| Formula | System | Method | Zero-point energy correction to the activation energy [eV] | Zero-point vibrational contribution to the energy of reaction [eV] |
|---|---|---|---|---|
| clean W(110) | reaction WF5* → WF4* + F* (further dissociation; following WF6 → WF5* + F*; the grafted W is bonded to four W of the surface), A = 1.13 nm² per surface cell | r2SCAN+rVV10 | 0.01 | 0.00 |